With PBE0-D3(BJ), we obtain for the gas-phase reaction SnH3(NiPr2) → SnH3 + NiPr2 (remark: not checked against measurements) an enthalpy of bond dissociation at 298 K of 231.9 kJ/mol and a ΔS_rxn at 298 K and 1 bar of 177 J/(mol K). Calculations on C(O) in m-hafnium oxide (on the O site with 4 Hf neighbours at a mean 2.20 Å, net spin 1 μB at charge -1 and 0 μB at charge -2) with HISS (remark: one charge is never the lowest (negative U); the host also self-traps holes; such barriers missed their lab check, and real ones can be far lower) yield a Marcus activation energy for hole capture by the defect in charge state -2 of 1.66 eV. Calculations on an O atom (bonded to 1 In, 1 Ga and 2 Zn; 3.76 Å from the defect) at an O vacancy (charge +2; the missing O was bonded to 2 In and 1 Zn; nearest metals Zn at 2.0 Å, In at 2.5 Å, In at 2.6 Å, Zn at 2.8 Å and Zn at 3.0 Å) in amorphous InGaZnO4 generated with a cooling rate of 270 K/ps with r2SCAN (remark: such values missed their lab check; a learned potential made the glass; includes a lasting rearrangement of the glass; the sign means little, as η is near 1) yield a C_Q (e²qQ/h) of ¹⁷O of 3.12 MHz and a ηQ of 0.92. Calculations on borosilicate glass (4 B : 15 Si) with a single Mo interstitial (charge +3, Fermi level at mid-gap, mean over cells' lowest sites) with r2SCAN (remark: not checked against measurements; the glass is a bond-switching model) yield an E_sol vs. bulk Mo of 8.96 eV and an E_sol (ref. free Mo atom) of 3.34 eV. Calculations on the reaction Ti(NH2)CpCl* → Ti(NH2)(Cp)* + Cl* on N/Ti-terminated TiN(100) with rev-vdW-DF2 (remark: this method missed its lab check) yield an intrinsic activation energy of the surface step, from the adsorbed reactant of 0.84 eV. With r²SCAN + T-matrix and Boltzmann transport, we obtain for S(N) in β-silicon nitride (space group P6_3/m) (2c (on the threefold axis) N site, charge +1, no free-carrier scattering, 1e20 defects/cm³) (remark: this method missed its lab check on dopants that give free carriers; the defect's scattering is probably a little low; this method makes the pure crystal's conductivity far too high) a lattice thermal conductivity perpendicular to the c axis at 300 K of 92.6 W/m-K and a κph(300 K) along c of 187 W/m-K. With r2SCAN, we obtain for Ni in place of Si at the Σ = 5 (310) symmetric tilt grain boundary (tilt axis [001]) in fluorite NiSi2 (one antisite atom per 0.92 nm²) (remark: not checked against measurements) a minimum segregation energy over all sites, relative to a substitutional site in bulk NiSi2 (negative if bound) of 0.26 eV. With TASK, we obtain for vacant O site near the boundary between non-crystalline SiO2 and non-crystalline InGaZnO4 (model 2) (6.6 Å into the amorphous InGaZnO4 from interface 1) (remark: one site in one model; a metastable level in HSE06; the glass itself may hold the carrier; a nearby site is lower; a lower state of another sort isn't counted; a lower structure may be missing; the same calculation in HSE06 missed its lab check) a thermodynamic transition level ε(+2/+1) relative to the valence band maximum of amorphous InGaZnO4 of 1.84 eV. With ωB97M-V/SMD//B3LYP-D4 with 12 explicit outer waters, we obtain for the conversion of [GeF(OH)5]²⁻ and HF to [GeF2(OH)4]²⁻ and H2O in the aqueous phase (remark: not checked against measurements, and ωB97M-V/SMD's mean absolute error on binding constants is 1.8 log units) a common logarithm of the reaction equilibrium constant at 25 °C of 6.2 and a standard molar Gibbs energy of reaction at 25 °C of -35.1 kJ/mol. Calculations on a C atom (bonded to H and 2 N, and to 2 W of the surface) of intact adsorbed 1,2,4-triazole on adsorbate-free W (110) facet (coverage 0.88 per nm²) with RPBE ΔSCF on r²SCAN+rVV10 geometries (remark: not checked against measurements) yield a core-level C 1s binding-energy shift (relative to C bonded to H and 2 N in gaseous triazole, 1.32 and 1.34 Å from its heavy neighbours, after adding the adsorbate-free surface's work function) of -1.93 eV. With DD-PBE0 on HSE06 geometries, we obtain for the O(C)–Vac(Si) center in 3C-silicon carbide (3C polytype, charge 0, spin 1, about C3v symmetry, nucleus: C with 3 Si at 1.83 Å, with the most spin, mean of 3 alike) a ¹³C Fermi contact term a of 63.9 MHz, a dipolar part of the ¹³C hyperfine interaction, (A∥ − A_iso)/2 of 22.7 MHz and a site spin magnetisation (Voronoi-cell integration) of 0.521 electrons. Calculations on the gas-phase dissociative electron attachment e⁻ + C4F10 → n-C4F9 + F⁻ (parent molecule: decafluorobutane) with r²SCAN-D4//ωB97X-D3(BJ) (remark: not checked against measurements) yield a thermodynamic energy threshold E_thr at 0 K of 1.85 eV. With LDA, we obtain for vacancy-compensated Mg-doped Hf0.5Zr0.5O2 (monoclinic, P21/c) with 3.12% Mg on cation sites and 1.56% vacancies on O sites (clamped to the polar phase's (111) plane at 0% biaxial strain, in its own lowest orientation, one quasi-random Zr16Hf15MgO63 cell) (remark: not checked against measurements; the monoclinic phase is strongly distorted) a minimum pseudocubic lattice parameter of 5.024 angstrom, a bpc (apc ≤ bpc ≤ cpc) of 5.128 angstrom and a max(apc, bpc, cpc) of 5.319 angstrom. With r²SCAN+rVV10 on rev-vdW-DF2 geometries, we obtain for one Zr atom on a free-standing trigonal-prismatic (1H) NbS2 monolayer lacking one S atom in the upper face and the S atom directly beneath it (remark: this method missed its lab check; noisy, as this method makes the sheet falsely magnetic; a lower state that displaces an atom of the sheet isn't counted) a −ΔE_ads at the most stable site, relative to the free atom of 7.09 eV and an energy relative to an adatom on the pristine sheet at its deepest site of 0.19 eV. Calculations on a free-standing (101) film of 4 cation layers cut from polar orthorhombic (Pca21) Hf0.5Zr0.5O2 (polar axis c, Hf and Zr in alternate planes, 1×2 cell, with 1 × (O²⁻ added on the positive face and O²⁻ taken off on the negative face) per 74 Å² cell) with r²SCAN+rVV10 (remark: not checked against measurements; it may have no barrier to the lower form; only metastable) yield a Δd_1,2/d_bulk (cation layers counted from the positive-polarization face) of -16.8 %, a Δd_2,3/d_bulk (cation layers counted from the positive-polarization face) of 7.9 % and a Δd_3,4/d_bulk (cation layers counted from the positive-polarization face) of -9.6 %. Calculations on interstitial H near the interface of nitrided SiO2 on 4H-SiC(11-20) (1.5 Å into the 4H-SiC from interface 2, bonded to 1 N at charge +1, bonded to 2 Si at charge -1) with HISS (remark: one site in one model; shallow levels aren't counted; its depth differs with its charge) yield a lowest-formation-energy charge state with the Fermi level at the valence band edge of 4H-SiC of 1 e and a stable charge q for a Fermi energy at the 4H-SiC conduction-band edge of -1 e. Calculations on gaseous Cu(NMe2) (name: (dimethylamido)copper) with PBE0-D3(BJ)//ωB97X-D3(BJ) (remark: not checked against measurements) yield a vertical ionization energy of 6.92 eV, a vertical first electron affinity of 0.79 eV, an adiabatic electron affinity Eea of 0.88 eV and a vertical electron detachment energy of the anion of 0.98 eV. Calculations on the ligand transfer F* + SiBr4 → Br* + SiFBr3, which hands Br to a top Ga atom (originally bonded to 3 F and 2 O) on fluorinated β-Ga2O3(010) with 11.6 F/nm² (1.37 nm² cell) with r²SCAN+rVV10 (remark: the surface is metastable, as it has a lower form) yield a zero-point energy contribution to the adsorption energy prior to reaction of 0.02 eV and a zero-point correction to ΔEr, non-interacting reactants to non-interacting products of 0.01 eV. With a collision-limit estimate on PBE0-D3(BJ) with Lindemann falloff, we obtain for the gas-phase reaction Sc(MeCp)3 → Sc(MeCp)2 + MeCp (remark: not checked against measurements) a log10 of the upper-bound rate coefficient in s⁻¹ (300 °C, 100 Pa N2 buffer gas) of -4.7. With DD-PBE0, we obtain for interstitial O in amorphous In-Ga-Zn oxide (In:Ga:Zn = 2:3:1) (at a site where it rests at charge 0 as a peroxide ion, with O bonded to Ga at 2.11 Å, In at 2.20 Å, In at 2.54 Å, and O bonded to Ga at 2.16 Å, In at 2.17 Å, In at 2.48 Å, Fermi level at the conduction band minimum, against ½O2) (remark: a learned potential made the glass; not checked against measurements, and a related check on crystals missed; a single hole may be bound too weakly; one site in one model; includes a lasting rearrangement of the glass; a lower form of another sort isn't counted) an energy required to form the defect in charge state -1 of -0.29 eV. Calculations on the transition state in the aqueous oxidation of the Ge-Sn bond of GeH3-SnH3 (a cluster model of GeSn) by HO2⁻ (3 further explicit waters, etchant at 1 mol/L, one-step oxidation; at this point: Ge-O forms, Sn-O forms, Ge-Sn breaks, O-O breaks and H transfer) with ωB97M-V/SMD//B3LYP-D4 yield a Wiberg index of the scissile Ge–Sn bond to the leaving group of 0.69, a partial charge on the central Ge from IAO population analysis of 0.29 e, an IAO charge on the leaving Sn of 0.63 e and a Ge-O WBO (bond being formed) of 0.34. Calculations on the gas-phase dissociative electron attachment e⁻ + SiPh(OMe)2 → SiPh(OMe) + OCH3⁻ with r²SCAN-D4//ωB97X-D3(BJ) (remark: not checked against measurements) yield a thermodynamic energy threshold E_thr at 0 K of 1.91 eV. With PBEsol, we obtain for a single Cu adatom on 2 ML pseudomorphic Ni/Cu(111) (remark: the added element's arrangement is assumed) a minimum adatom–Ni distance at the TS of the lowest-barrier hop of 2.27 angstrom, a height above the topmost atom of the clean surface at the saddle point of the lowest-barrier hop of 1.76 angstrom, a Bader charge at the saddle point for the most favorable hop of 0.07 e and an absolute Hirshfeld spin moment of the adatom at the saddle point of the easiest hop of 0.02 Bohr magnetons. With rev-vdW-DF2//r²SCAN+rVV10, we obtain for the reaction Si* + F* + Al(CH3)3(g) → Si(CH3)* + AlF(CH3)2(g) at a top Si atom (originally bonded to 3 O and 1 F) on amorphous SiO2 (4.1 F nm⁻²) (1.45 nm² cell) (remark: not checked against measurements; one patch of a glass that a learned potential made) a reaction energy of the ligand's uptake of -0.77 eV.